Computed values

- SnGeSe4 in I-4, Ga_{Sn} defect, (001)-oriented, in-plane biaxial strain of +1.5%, 1 of 5 sites doped: GGA-PBEsol (remark: doubtful: the moment doesn't fit the electron count, so bands are partly filled on this k-mesh) net spin moment of the cell 0.859 μB, largest spin moment on one atom 0.066 μB
- Al3PAsSb in P3m1, Si substituting for Al (next to 3 As and 1 Sb), 8.33% Si: r²SCAN (remark: doubtful) net spin moment of the cell 0.443 μB, largest spin moment on one atom 0.074 μB
- wurtzite InN in P63mc, neutral In vacancy, 36-atom cell: r²SCAN net spin moment of the cell 3.075 μB, largest spin moment on one atom 0.539 μB
- CdMnSe2 in Cm, neutral Mn vacancy, 32-atom cell: WC (remark: doubtful: the moment doesn't fit the electron count, so bands are partly filled on this k-mesh) net spin moment of the cell 5.274 μB, largest spin moment on one atom 4.516 μB
- Mg3Zn4S6Se in P1, V_{Zn}^{0} defect (site 1 of 4), supercell of 28 atoms: HSE06 (remark: doubtful) net spin moment of the cell 1.999 μB
- Al2PAs in R3m, Cd_{Al} defect (next to 4 As), substitution level 1/16: revPBE+D3(BJ) (remark: doubtful: the moment doesn't fit the electron count, so bands are partly filled on this k-mesh) net spin moment of the cell 0.555 μB, largest spin moment on one atom 0.131 μB
- Ge3Si3N8 in C2, V_{N}^{0} defect (site 3 of 4), supercell of 28 atoms: GGA-PBEsol net spin moment of the cell 1 μB, largest spin moment on one atom 0.195 μB
- TaNb2N3 in R32, V_{Ta}^{0} defect, 24-atom simulation cell, -1% equibiaxial strain parallel to (0001): GGA-PBEsol (remark: doubtful: the moment doesn't fit the electron count, so bands are partly filled on this k-mesh) net spin moment of the cell 0.780 μB, largest spin moment on one atom 0.072 μB
- CuPt-ordered InGaSb2 in R3m, Ga_{Sb}^{0} defect (next to 1 Ga and 3 In), supercell of 28 atoms: GGA-PBEsol (remark: doubtful) net spin moment of the cell 0.158 μB, largest spin moment on one atom 0.032 μB
- HgZn2S2Se in P3m1, Al_{Hg} defect (next to 1 S and 3 Se), 16.7% Al substitution: WC (remark: doubtful) net spin moment of the cell 0.000 μB, largest spin moment on one atom 0.000 μB
- GeSi5N8 in Pm, V_{N}^{0} defect (site 5 of 8), supercell of 28 atoms: LDA (remark: doubtful) net spin moment of the cell 0.404 μB, largest spin moment on one atom 0.057 μB
- BiTeI, Si substituting for Bi in a sheet, under +0.75% of biaxial strain in its plane, 25% Si: r²SCAN net spin moment of the cell 1 μB, largest spin moment on one atom 0.222 μB
- HfZrGe2O8 in C2, V_{Ge}^{0} defect (site 2 of 2), supercell of 24 atoms: GGA-PBEsol (remark: doubtful: it relaxed to a cell whose proportions differ from the given one's by over 8%) net spin moment of the cell 4 μB, largest spin moment on one atom 0.589 μB
- HfTiZr2O8 in I-42m, V_{Zr}^{0} defect, supercell of 24 atoms: r²SCAN net spin moment of the cell 4 μB, largest spin moment on one atom 0.652 μB
- ReO3-type tungsten(VI) oxide, N_{O} defect, substitution level 1/24: PBE+rVV10L net spin moment of the cell 1 μB, largest spin moment on one atom 0.449 μB
- GaAl2B3N6 in Cm, V_{Al}^{0} defect (4-fold site), supercell of 36 atoms: PBE+D3(BJ) (remark: doubtful: the moment doesn't fit the electron count, so bands are partly filled on this k-mesh) net spin moment of the cell 1.69 μB, largest spin moment on one atom 0.489 μB